{"formula": "near-interface Si_Hf in an a-HfO₂/a-SiO₂ stack", "case": "0.3 Å into the amorphous HfO2 from interface 2, at a site bonded to 7 O, Fermi level at the VBM of amorphous HfO2, against Si and hcp Hf", "xc": "HISS", "remark": "one site in one model; a hybrid's energy for a metal is a doubtful reference; not checked against measurements", "defect formation energy E_f for q = -2 [eV]": 14.50}
{"formula": "CH3CHCH2N(CH3)CH3 adsorbed on Al-terminated Ni2Al3(10-11)", "xc": "optB88-vdW//rev-vdW-DF2", "remark": "the same calculation in rev-vdW-DF2 missed its lab check", "ΔE_form with CH₄, NH₃ and H₂ gases as the energy reference [eV]": 2.35}
{"formula": "F_O in amorphous In-Ga-Zn-O (In:Ga:Zn = 10:1:1)", "case": "O site originally coordinated by two Ga (1.86, 1.87 Å) and one Zn (1.97 Å), Fermi level at the CBM, referenced to ½F₂ and ½O₂", "xc": "HISS", "remark": "a learned potential made the glass; not checked against measurements; one site in one model; includes a lasting rearrangement of the glass", "E^f (q = +1) [eV]": -1.62}
{"formula": "vacant Si site near the SiO₂/Si(001) interface (structural model 3)", "case": "in Si, 2.0 Å from interface 2, site coordinated by 4 Si, EF at the Si VBM, chemical potential referenced to Si", "xc": "r²SCAN", "remark": "one site in one model; a nearby site is lower; a lower state of another sort isn't counted; not checked against measurements", "defect formation energy E_f for q = +2 [eV]": 4.55}
{"formula": "cyclo-CH(O)CHCH₂CH₂CHCH adsorbed on Ir(100)", "xc": "rev-vdW-DF2", "remark": "this method missed its lab check", "ΔE_form with H₂O, CH₄ and H₂ gases as the energy reference [eV]": 4.32}
{"formula": "Al(CH3CH(CH2)CH3)2 adsorbed on Al/Cu-terminated θ-CuAl2(101)", "xc": "r2SCAN+rVV10//rev-vdW-DF2", "remark": "the same calculation in rev-vdW-DF2 missed its lab check", "formation energy w.r.t. Al(s) + CH₄(g) + H₂(g) [eV]": 4.59}
{"formula": "Rh(CH2CHCH2)2 adsorbed on Rh(111) precovered with 3.8 I per nm²", "case": "1.57 nm² cell", "xc": "optB88-vdW//rev-vdW-DF2", "remark": "the same calculation in rev-vdW-DF2 missed its lab check on clean surfaces", "formation energy w.r.t. Rh(s) + CH₄(g) + H₂(g) [eV]": 5.44}
{"formula": "O interstitial in amorphous InGaZnO₄ (cooling rate 270 K/ps)", "case": "at a site where it rests at charge 0 as a peroxide ion, with O bonded to Zn at 2.00 Å, In at 2.09 Å, and O bonded to In at 2.12 Å, Zn at 2.27 Å, Zn at 2.32 Å, Fermi level at the conduction band minimum, against ½O2", "xc": "r²SCAN", "remark": "a learned potential made the glass; not checked against measurements, and a related check on crystals missed; one site in one model; includes a lasting rearrangement of the glass", "E^f (q = -2) [eV]": -1.59}
{"formula": "MoO(PhEt) adsorbed on Mo(321) precovered with 13.2 O per nm²", "case": "1.67 nm² cell, PhEt: ethylbenzene", "xc": "r2SCAN+rVV10//rev-vdW-DF2", "remark": "the same calculation in rev-vdW-DF2 missed its lab check on clean surfaces; the layer has a lower arrangement that the search missed", "E_f (vs. Mo(s), CH₄(g), H₂O(g), H₂(g)) [eV]": 5.09}
{"formula": "interstitial H near the interface of amorphous La2O3 on amorphous HfO2", "case": "1.2 Å into the amorphous La2O3 from interface 1, bonded to 1 O at charge +1, bonded to 3 La at charge -1, Fermi level at the VBM of amorphous La2O3, against H2 molecules", "xc": "r²SCAN", "remark": "one site in one model; includes a wider rearrangement of the stack; the H stays a proton, with its electrons on the stack's own atoms; not converged with the cell's size; not checked against measurements", "defect formation energy E_f for q = 0 [eV]": 0.96}
{"formula": "Cl_i defect in amorphous Ga-Zn oxide, cation ratio Ga:Zn = 1:5", "case": "at a site where it relaxes in charge state -1 to a chloride ion with Cl–Zn bond lengths of 2.38, 2.41 and 2.67 Å, Fermi level at the CBM, relative to ½Cl₂", "xc": "HSE06 (relaxed in HSE06)", "remark": "a learned potential made the glass; not checked against measurements; one site in one model; includes a lasting rearrangement of the glass", "E^f (q = -1) [eV]": -1.88}
{"formula": "interstitial Zn near the amorphous-SiO₂-on-amorphous-InGaZnO₄ interface (model 2)", "case": "0.7 Å into the amorphous SiO2 from interface 1, bonded to 4 O at charge +2, bonded to 4 O at charge 0, Fermi level at the VBM of amorphous InGaZnO4, against hcp Zn", "xc": "HSE", "remark": "one site in one model; includes a wider rearrangement of the stack; a hybrid's energy for a metal is a doubtful reference; not checked against measurements", "defect formation energy E_f for q = 0 [eV]": -0.14}